Computed values

Ba₂SnPbRh₂Ge₄ (space group Amm2, orthorhombic) by rev-vdW-DF2 (remark: doubtful: it includes the strain energy of another functional's geometry) -> energy of mixing from BaSnRhGe2 and BaPbRhGe2 in the I4mm structure -0.359 meV/atom